Calculated properties

RuOsTe2Se2 (space group C2) by vdW-DF-cx (remark: doubtful: it includes the strain energy of another functional's geometry) => energy of mixing from OsTeSe and RuTeSe in the P2/m structure -1.651 meV/atom
Fe3Sn, thin film exposing the (10-10) face, film thickness ~9 Å by GGA-PBEsol => density of states within about 0.2 eV of the Fermi level 0.783 states/eV per atom, spin polarisation near the Fermi level -11.47 %, largest spin moment on one atom 2.450 μB
Nb4SnC2P (space group P-6m2, hexagonal) by SevenNet-l3i5 (machine-learned potential) => lowest optical phonon at the zone centre (negative if imaginary) 66.09 cm⁻¹
Nb5CrCN5 (space group Pm, monoclinic), bismuth atom occupying a niobium lattice site (site 5 of 5), 1/10 substitution by HSE (remark: not the ground state; doubtful: it includes the strain energy of another functional's geometry) => substitution energy 6.81 eV
ZrW4Mo5 (space group P4/mmm) by GGA-PBEsol => elastic constant C33 434.8 GPa, elastic constant C44 102.7 GPa, Poisson's ratio (Hill average) 0.304, longitudinal speed of sound in a polycrystal 5.555 km/s, transverse speed of sound in a polycrystal 2.950 km/s, elastic Debye temperature 389.8 K
YMoN3 (space group Pmc21, orthorhombic) by r2SCAN+D3(BJ) => formation energy -1.13 eV/atom
Li2SrAsH (space group Cmcm, orthorhombic), neutral hydrogen vacancy defect, 40-atom simulation cell, with respect to the elemental phases by DFT-LDA (remark: doubtful: it includes the strain energy of another functional's geometry) => formation energy 1.47 eV
LaVN2 (space group P31, trigonal), phosphorus atom occupying a nitrogen lattice site, 1/18 substitution by r2SCAN+rVV10 => density of states within about 0.4 eV of the Fermi level 0.594 states/eV per atom